DFT results

Formula & Case & Functional & Remark & Vertical level above valence band of β-Ga2O3 (charge 0 to -1) [eV] & Relaxation energy after the vertical transition from charge 0 to -1 [eV] & Vertical level above valence band of β-Ga2O3 (charge -1 to 0) [eV] & Relaxation energy after the vertical transition from charge -1 to 0 [eV] & Configuration-coordinate difference ΔQ between the 0 and -1 charge states [amu^½ Å] \\
\hline
interstitial H near the interface of amorphous Al2O3 on β-Ga2O3(-201) & 1.2 Å into the amorphous Al2O3 from interface 2, bonded to 1 O at charge +1, bonded to 1 Ga at charge -1 & HSE06 & one site in one model; a metastable level; this method missed its lab check; includes rebonding & 4.44 & 2.23 & 0.79 & 1.42 & 3.5 \\